Computed values

HSE06 + one-dimensional multiphonon theory gives a missing zinc atom in monoclinic indium gallium zinc oxide (InGaZnO₄) [P2/m] (ordered-cation model, N↑ − N↓ equivalent to 1 μB at q = +1 and 0 μB at q = 0) (remark: one charge is never the lowest (negative U); the carrier changes its orbital on the way; other routes probably dominate; such values missed their lab check badly, and real capture can be far faster) a direct multiphonon capture cross-section at 300 K (electron capture at charge +1) of 3.1e-15 cm², a direct multiphonon capture cross-section at 150 K (electron capture at charge +1) of 6.8e-15 cm², a direct multiphonon capture cross-section at 450 K (electron capture at charge +1) of 1.9e-15 cm², a direct multiphonon capture coefficient at 300 K (electron capture at charge +1) of 7.3e-08 cm³/s and an activation energy of the capture cross-section near 300 K (electron capture at charge +1) of -0.03 eV.